First-principles data

PBE0-D3(BJ)/SMD//B3LYP-D4 with no outer waters gives the aqueous conversion of [Cr(HPO4)(H2O)5]⁺ (octahedral, quartet, ligand bound by 1 phosphoryl O, protonated at phosphoryl O) to [Cr(H2PO4)(OH)(H2O)4]⁺ (octahedral, quartet, ligand bound by 1 phosphoryl O, protonated at phosphoryl O ×2) (balanced by liquid water; ligand, in any protonation state: phosphate) (remark: not checked against measurements) a standard Gibbs energy change at 25 °C of -2.0 kJ/mol. transition-state theory on rev-vdW-DF2//r2SCAN+rVV10 gives the reaction CH3(g) + H* → CH4(g) (abstraction by a radical) at a surface Al atom on AlN (0001) face covered with adsorbed hydrogen (H coverage of 3/4 monolayer, surface supercell of 1.00 nm²) (remark: r2SCAN+rVV10 missed its lab check on barriers) a log10 of the rate constant of crossing the barrier in s⁻¹ (from the adsorbed state, 1100 °C) of 11.4, a log10 of the rate constant of crossing the barrier in s⁻¹ (from the adsorbed state, 1350 °C) of 11.6 and a log10 of the rate constant of crossing the barrier in s⁻¹ (from the adsorbed state, 1600 °C) of 11.7. HSE06 ΔSCF on r2SCAN geometries predicts that an In atom (neighbours O at 2.03, 2.09, 2.11, 2.19 and 2.27 Å; nearest metal Zn at 3.07 Å) in amorphous InGaZnO4 generated with a cooling rate of 3 K/ps (quenched structure 5, no defects) (remark: not checked against measurements; a learned potential made the glass) has a core-level In 3d binding-energy shift (relative to its element's mean in the defect-free film) of -0.16 eV. HSE06-D3(BJ)//r2SCAN+rVV10 gives the reaction GeH4(g) → GeH3* + H* (dissociative adsorption) at the two atoms of one dimer (bare Ge and bare Ge) on otherwise hydrogen-covered germanium (001)-(2×1) surface (periodic surface cell, 2.56 nm²) (remark: r2SCAN+rVV10 missed its lab check on barriers) an activation barrier (from the adsorbed state) of 0.66 eV, a transition-state energy (relative to the separated reactants) of 0.19 eV, a reverse barrier of 2.12 eV and an overall barrier (largest rise from any state to a later one) of 0.66 eV. HSE06 on r2SCAN geometries gives an O atom (neighbours Zn at 1.87 Å (which has 4 O), Zn at 1.89 Å (4 O), Zn at 2.01 Å (3 O), Zn at 2.16 Å (4 O); 2.58 Å from the defect) at an O vacancy holding one H (charge -1; as H on metal; the missing O was bonded to 2 Ga and 1 Zn; nearest metals Ga at 1.6 Å, Ga at 1.7 Å, Zn at 2.1 Å, Zn at 2.6 Å and Zn at 3.5 Å) in a-GaZnO (Ga:Zn = 1:2) (remark: such values missed their lab check; a learned potential made the glass; metals trap two of the electrons, and in HSE06 such forms are almost never as stable as charge +1) a quadrupole coupling C_Q of ¹⁷O of 2.94 MHz and a field-gradient asymmetry η of 0.50. r2SCAN+rVV10 predicts that epitaxial Zn strained to the in-plane lattice of Ir(111) (2-ML overlayer) has a work function of 4.55 eV, a shortest distance from the first layer to substrate Ir of 2.64 Å, a Bader charge per atom of the first layer of 0.22 e and a magnitude of the top layer's Hirshfeld spin moment per atom of 0.00 μB. HSE06 ΔSCF on r2SCAN+rVV10 geometries predicts that a surface Si atom (bonded to 3 Si, and to C of the adsorbate; 1.9 Å below the adsorbate-free surface's top heavy atom) beside reacted GaEt3 (split into C4H10ClGa (with Cl from the slab, with no bond to the surface) and C2H5 (on Si)) on silicon (100) surface in the 2×1 reconstruction with one chlorine atom bonded to each dimer atom (coverage = 0.85/nm2) (remark: its lab check passed, but had no case like this; other products may be lower) has a core-level Si 2p3/2 binding energy (from the vacuum level of the adsorbate-free surface, calibrated to one measured line) of 105.08 eV and a core-level Si 2p3/2 binding-energy shift (relative to the substrate's own line) of 0.01 eV. r2SCAN + a Boltzmann size-effect model gives Al8Mo3 (C2/m) (averaged over orientations, single crystal with fully diffuse surfaces) (remark: not checked against measurements; its bulk resistivity comes from a calculation that missed its lab check; it has a gap in HSE06, so may be no metal) a square-wire resistivity at 295 K (5 nm wide) of 1380 μΩ cm, a square-wire resistivity at 295 K (10 nm wide) of 853 μΩ cm, a square-wire resistivity at 295 K (20 nm wide) of 566 μΩ cm and a square-wire resistivity at 295 K (50 nm wide) of 374 μΩ cm.